Calculated properties

r2SCAN predicts that SrTi2ZrO6 (R32) has an average DOS within approximately ±0.2 eV of the Fermi level of 0.328 states/eV per atom, a spin polarization near E_F of 92.41 % and a highest spin magnetic moment among all atomic sites of 0.585 Bohr magnetons. PBE gives a 2D slab of germanium monoxide (GeO) a lowest zone-center optical phonon frequency (negative if imaginary) of 92.69 cm^-1. HSE06@PBE predicts that CuPt-ordered Ga0.5Al0.5As has a calculated electronic band gap of 1.4 eV. PBE+U predicts that GeMnAlO4 (Pnma) has a net magnetic moment μ of 0.0 Bohr magnetons per atom.